Simulation summary

Crystal; Space group; Method; Remark; Formation energy [eV/atom]
MnCo₂NiB₄; Pm, monoclinic; DFT (LDA); doubtful: it includes the strain energy of another functional's geometry; -0.45
Ta₂Nb₅C₇; C2/m, monoclinic; DFT-PBE; -; -0.64